L12 Pd3Sn was studied in r²SCAN, where its electron velocity at the Fermi level equals 3.81 10⁵ m/s.
Y5Si3 (P63/mcm) was studied in r²SCAN, where its electron velocity at the Fermi level equals 2.28 10⁵ m/s.
Within r²SCAN, Th3Tc3Ga8 (Immm, #71) is found to have an electron velocity at the Fermi level of 2.74 10⁵ m/s.
LuNiGeSi2 (Cmmm, #65) was studied in r²SCAN, where its electron velocity at the Fermi level equals 7.39 10⁵ m/s.
Pd2PtCd (P4/mmm) was studied in r²SCAN, where its electron velocity at the Fermi level equals 5.14 10⁵ m/s.
Within r²SCAN, Y3TcRuSi3 (Cmc21, #36) is found to have an electron velocity at the Fermi level of 2.85 10⁵ m/s.
Within r²SCAN, BaRh2 (Fd-3m) is found to have an electron velocity at the Fermi level of 3.99 10⁵ m/s.
Within r²SCAN, NbVAs (Pnma, #62) is found to have an electron velocity at the Fermi level of 3.68 10⁵ m/s.